Calculated properties

| Formula | Theory | Volume added per dissolved atom [Å³] |
|---|---|---|
| aluminum containing dissolved tungsten at 600 kelvin | DFT (r2SCAN) | -2.80 |